According to EAM (force field), CoPdNi (P3m1) (-3% biaxial strain in the (11-20) plane, other dimensions held) has a strain energy Es of 28.68 meV atom⁻¹ and an average in-plane stress (σxx + σyy)/2 (tensile > 0) of -13.46 GPa.
At the DFT (LDA) level, TiSiN2O (No. 4) (+1.5% isotropic strain within the (001) plane) shows a strain energy Es of 3.095 meV atom⁻¹ and an average in-plane stress (σxx + σyy)/2 (tensile > 0) of 2.564 GPa.
According to AM05, MgZnO2 (No. 160) (-2.25% isotropic strain within the (10-10) plane) has a strain energy Es of 6.971 meV atom⁻¹ and an average in-plane stress (σxx + σyy)/2 (tensile > 0) of -4.019 GPa.
According to PET-OMAD-S (machine-learned potential), Zr2InS3 (No. 164) (+1.6% equibiaxial strain in (10-10), other strain components zero) has a strain energy Es of 3.337 meV atom⁻¹ and an average in-plane stress (σxx + σyy)/2 (tensile > 0) of 1.508 GPa.
At the rev-vdW-DF2 level, SnSb2Te4 (No. 166) (-0.8% isotropic strain within the (0001) plane) shows a strain energy Es of 0.894 meV atom⁻¹ and an average in-plane stress (σxx + σyy)/2 (tensile > 0) of -0.546 GPa.
At the PET-OMAD-S (machine-learned potential) level, CdZn4Se5 (No. 119) (-1% isotropic strain within the (100) plane) shows a strain energy Es of 1.596 meV atom⁻¹ and an average in-plane stress (σxx + σyy)/2 (tensile > 0) of -1.092 GPa.
At the MACE-MPA-0 (machine-learned potential) level, Fe2CoAl (No. 123) (+1.5% [110]/[001] shear strain) (remark: doubtful: it relaxed to a cell whose proportions differ from the given one's by over 8%) shows a strain energy Es of 1.147 meV atom⁻¹ and a shear stress τ of 2.043 GPa.
According to GFN1-xTB (tight binding), In4PAs3 (No. 25) (-1.2% isotropic strain within the (001) plane) has a strain energy Es of 1.284 meV atom⁻¹ and an average in-plane stress (σxx + σyy)/2 (tensile > 0) of -0.628 GPa.
According to DFT (LDA), In (No. 220) (-1% isotropic strain within the (001) plane) has a strain energy Es of 1.391 meV atom⁻¹ and an average in-plane stress (σxx + σyy)/2 (tensile > 0) of -0.641 GPa.
According to MACE-MPA-0 (machine-learned potential), a freestanding sheet of CrTaSe4 (uniaxial strain of +0.8% parallel to the shortest primitive vector) has a strain energy Es of 0.418 meV atom⁻¹ and an in-plane uniaxial stress (+ tensile, − compressive) of 0.464 N/m.
At the DFT (LDA) level, NaAgSe (No. 129) (-1.5% isotropic strain within the (001) plane) shows a strain energy Es of 2.361 meV atom⁻¹ and an average in-plane stress (σxx + σyy)/2 (tensile > 0) of -1.203 GPa.
According to PET-MAD-S 1.6 (machine-learned potential), CoWP (No. 62) (+3.6% [010]/[001] shear strain) has a strain energy Es of 4.617 meV atom⁻¹ and a shear stress τ of 3.449 GPa.
At the SevenNet-0 (machine-learned potential) level, tetragonal perovskite PbTiO3 (+1.5% strain along the [110] axis, no transverse cell relaxation) shows a strain energy Es of 1.913 meV atom⁻¹ and a uniaxial stress (tension positive) of 2.841 GPa.
According to MACE-MPA-0 (machine-learned potential), TiCoCu2 (No. 47) (uniaxial strain ∥ [100]: +1.5%) has a strain energy Es of 0.816 meV atom⁻¹ and a uniaxial stress (tension positive) of 1.349 GPa.
At the bond-order (force field) level, ZnTe (No. 216) (+1% isotropic strain within the (111) plane) shows a strain energy Es of 1.629 meV atom⁻¹ and an average in-plane stress (σxx + σyy)/2 (tensile > 0) of 0.926 GPa.
According to PET-OMat-S (machine-learned potential), L12 PdAu3 (Pm-3m) (-3% uniaxial strain along [001]) has a strain energy Es of 1.504 meV atom⁻¹ and a uniaxial stress (tension positive) of -0.858 GPa.
According to PET-OMat-S (machine-learned potential), SnSi3 (No. 115) (+1.5% isotropic strain within the (001) plane) has a strain energy Es of 4.104 meV atom⁻¹ and an average in-plane stress (σxx + σyy)/2 (tensile > 0) of 1.809 GPa.
According to DFT-PBEsol, ScCu2GaO4 (No. 164) (uniaxial strain ∥ [0001]: -0.8%) has a strain energy Es of 0.887 meV atom⁻¹ and a uniaxial stress (tension positive) of -2.887 GPa.
At the SevenNet-l3i5 (machine-learned potential) level, Pd3GaBiS2 (No. 166) (+1.5% isotropic strain within the (10-10) plane) shows a strain energy Es of 1.269 meV atom⁻¹ and an average in-plane stress (σxx + σyy)/2 (tensile > 0) of 0.662 GPa.
At the DFT (LDA) level, LiAuS (No. 70) (+1% isotropic strain within the (100) plane) shows a strain energy Es of 0.651 meV atom⁻¹ and an average in-plane stress (σxx + σyy)/2 (tensile > 0) of 0.598 GPa.
According to PET-OMat-S (machine-learned potential), InGaAl2P4 (No. 156) (+3% equibiaxial strain in (0001), other strain components zero) has a strain energy Es of 20.88 meV atom⁻¹ and an average in-plane stress (σxx + σyy)/2 (tensile > 0) of 4.691 GPa.
According to DFT-r2SCAN, stannite Cu2CdSnS4 (No. 121) (+1.2% isotropic strain within the (001) plane) has a strain energy Es of 1.292 meV atom⁻¹ and an average in-plane stress (σxx + σyy)/2 (tensile > 0) of 0.869 GPa.
At the MACE-MPA-0 (machine-learned potential) level, Y3Si6N11 (P4bm) (-1% biaxial strain in the (001) plane) shows a strain energy Es of 2.752 meV atom⁻¹ and an average in-plane stress (σxx + σyy)/2 (tensile > 0) of -3.710 GPa.
According to MACE-MPA-0 (machine-learned potential), ferruccite (NaBF4) (Cmcm) (+1.2% shear strain between [010] and [001]) has a strain energy Es of 0.061 meV atom⁻¹ and a shear stress τ of 0.129 GPa.